Simulation summary

## hydrogenated amorphous silicon carbonitride (SiCN:H) with 39% H (modelled as Si36N22C28H54), reaction Si-H + CH3OH → Si-OCH3 + H2 of one molecule with one Si-H bond, at one 1.5 Å bond picked as typical, with the attacked Si bonded to 1 H, 1 N and 2 C, and the leaving H to 1 Si, in the product
r2SCAN+rVV10 results
remark: the glass is a bond-switching model
separation between the Si under attack and the incoming molecule's O: 1.66 Å